formula; system; method; quadrupolar coupling constant C_Q for nitrogen-14 [MHz]; spin density integrated over the atom's Voronoi cell [electrons]
Al1 N1; Li_Al-V_N pair, charge +2, spin 1/2, about Cs symmetry, nucleus: N with 4 Al at 1.87 to 1.90 Å, 2.91 Å from the atom with the most spin; r2SCAN on HSE06 geometries; 0.22; 0.045